r2SCAN+rVV10 run on 5-atom In cluster on the bare, p(2×2)-reconstructed Ge(100) surface with buckled dimers, lowest-energy flat-lying configuration (remark: the flat form isn't level) finished: shortest In-In distance in the cluster = 2.92 Å, distance to the nearest surface Ge atom = 2.71 Å, net Bader charge of the cluster = 1.47 e, net spin magnetization of the cluster by Hirshfeld partitioning = 0.4 Bohr magnetons, adhesion energy of the cluster to the support, without cluster relaxation energy (positive = attractive) = 9.40 eV